First-principles data

HSE06+D3 run on calcium hydride (CaH2) (P63/mmc) finished: net spin moment = 0.00 μB per atom
r2SCAN meta-GGA run on Na2La2Sb2O (I4/mmm) finished: net spin moment = 0.00 μB per atom